DFT results

PBE gives Ba4SnZr5O15 [Cmmm] an E_f of -3.09 eV atom⁻¹.